LaYAl2O6 [Fm-3m]; MACE-MPA-0 (machine-learned potential); E_form -3.4 eV per atom